When Ti12Al6C5N [P-31m] is calculated with DFT-r2SCAN, the calculated band gap is 0.00 eV.